formula & space group & case & functional & result \\
\hline
CdZnO2 & I41/amd & - & r2SCAN & lattice constant a 4.580 Å; lattice constant c 8.828 Å; density 7.526 g/cm³; mean distance to the nearest neighbour 2.096 Å; shortest distance from O to its first shell of neighbours 2.030 Å; longest distance from O to its first shell of neighbours 2.384 Å \\
Ba2LaNbO6 & C2/m, No. 12 & +3% uniaxial strain along [010], other dimensions held & vdW-DF-C09 & theoretical smallest direct gap 3.098 eV \\